Simulation summary

trigonal CdSO4 (P3_121, trigonal) / DFT-r2SCAN / K0 41 GPa
hexagonal VKI3 (P6_3/mmc, hexagonal) / DFT-PBE / ΔHf -0.86 eV atom⁻¹